First-principles data

Q: What does TASK give for Hf on Si's site near the interface of orthorhombic Hf0.5Zr0.5O2(100) on amorphous SiO2 (2.1 Å into the amorphous SiO2 from interface 2, at a site bonded to 4 O) (remark: one site in one model; shallow levels aren't counted; includes a wider rearrangement of the stack; a more oxidized form may be more stable; its depth differs with its charge)?
A: The lowest-energy charge state with the Fermi level at the valence-band maximum of orthorhombic Hf0.5Zr0.5O2 is 4 e and the favoured charge state with the Fermi level at the conduction band edge of orthorhombic Hf0.5Zr0.5O2 is 0.00 e.